compound  theory  result
1L PtTe₂ in contact with VSe₂  r²SCAN+rVV10  unrelaxed work of separation 0.317 J/m²; spacing 3.35 Å; work function of the contact 5.22 eV; change of vacuum level on adding the sheet -0.503 eV
I41/a SrWO4(001) on Pnma Sb2S3(100)  r²SCAN+rVV10 with HSE06 band edges  valence offset (film less substrate) -2.42 eV; conduction offset (film less substrate) 1.75 eV